Computed values

Compound  Symmetry  Case  Method  Result
TiHf₃S₂Se₆  C2, monoclinic  2D sheet, 1 ML  DFT-LDA  CBM depth below vacuum 5.56 eV
WV₂  -  (101̄0)-cut slab, approximately 11 Å thick, {211} in cubic notation, with niobium replacing the outermost vanadium  GGA-PBEsol  density of states within about 0.2 eV of the Fermi energy 1.168 states/eV per atom
Br₂ICl  C2/m, monoclinic  -  PET-MAD-S 1.6+D3(BJ) (machine-learned potential)  volume per atom 32.5 Å3/atom
HfCs₂Cl₄Br₂  C2/m, monoclinic  (100) slab, 6.4 Å thick  TM  ionisation energy 6.01 eV
AlNa₃As₂  Ibam, orthorhombic  neutral As vacancy (V_As), vs. pure elements, 48 atoms/cell  HSE  energy of formation 3.07 eV
MoNb₂Ta₅C₈  C2/m, monoclinic  W on the Nb site (W_Nb), sublattice concentration 1/4  GGA-PBEsol  substitutional energy 1.58 eV
PtAgCu2  P4/mmm  -  PET-OMat-S (machine-learned potential)  volume per atom 14.2 Å3/atom
Cu₄Mg₂Ca  I4/mmm, tetragonal  -  r²SCAN  cell length a 6.600 angstrom; cell parameter along the c axis 5.407 angstrom; crystallographic density D_x 4.835 g/cm^3; average nearest-neighbor distance ⟨d_NN⟩ 2.580 angstrom; minimum atomic pair distance r_min 2.426 angstrom